Task: estimate the GGA-PBEsol result for GaRuY (P-62m).
Answer: volume 18.0 Å3/atom

Q: What does GGA-PBEsol give for Ca4GeS5 (I4) (pressurized to 2 GPa)?
A: The volume is 21.3 Å3/atom.